Computed values

According to HSE06 hybrid DFT, 4H hexagonal perovskite BaGeO₃ has a calculated lowest direct bandgap of 3.20 eV.

At the r2SCAN+rVV10 level, the (0001) surface of Bi12Se19 (space group R-3m) shows a γ_surf of 0.14 J m-2.

At the r2SCAN meta-GGA level, V₆CoSi (space group Pm3̄) shows a maximum local magnetic moment of 0.78 μB, a μ_0M_s of 0.00 T, an unsigned degree of spin polarisation at EF of 0.00 % and an energy change from FM to the most stable non-FM ordering of -7 meV per magnetic atom.

At the r2SCAN+U level, Li₃FeO₄ (space group P2/c) shows a volumetric mass density of 3.57 g cm⁻³ and an E_hull (compound itself excluded from the hull) of -17 meV per atom.

According to r2SCAN+rVV10, Rb₂AgTbCl₆ (space group R3̄) (without spin polarization) has a volumetric mass density of 3.73 g cm⁻³.

According to r2SCAN+U+rVV10, the (1 0 0) surface plane of Cs₂Lu₂Ti₃O₁₀ (space group C2/c) has a γ_surf of 0.17 J m-2.

According to r2SCAN meta-GGA, NbRuSi₂ (space group Pbam) has a mean atomic volume of 14.3 Å3/atom.

At the r2SCAN+rVV10 level, the (010) surface of alpha-MoO3 (space group Pnma) shows a depth of the valence band maximum below the vacuum level in semilocal DFT of 8.87 eV and a CBM depth below vacuum (semi-local functional) of 6.41 eV. Measurements on MoO3 (Pnma) find an ionisation energy of 9.5 eV and an electron affinity of 6.4 eV.

According to r2SCAN+rVV10, ordered Cu₃Te₁.₅S₀.₅ (space group R3c) has an incompressibility of 81 GPa.

According to r2SCAN+rVV10, NaHg₂InS₄ (space group I4̄2m) has a shear elastic modulus of 10 GPa and a tensile modulus of 29 GPa.

According to r2SCAN, of the electrons alone, at long wavelengths, TlGa₁₂As₁₃ (space group R3) has a refractive index n of 3.528 and a n_max − n_min of 0.004.

At the r2SCAN meta-GGA level, the (101̄2) surface plane of ScTi₃N₂ (space group P6₃/mmc) shows a γ_surf of 1.97 J m-2.

At the r2SCAN+rVV10 level, PtN2 (space group Pa-3) shows a net magnetization of 0.00 μB per atom.

At the r2SCAN meta-GGA level, Ba₅In₃HfNb₃O₁₈ (space group C2/m) shows a shear elastic modulus of 90 GPa and a tensile modulus of 227 GPa.

According to r2SCAN meta-GGA, AgMn4Se8 (space group F-43m) has a net magnetization of 1.00 μB per atom.

According to r2SCAN+rVV10, the (0 0 1) surface plane of Ni₂CrTh₄N₇ (space group Immm) has a γ_surf of 1.63 J m-2.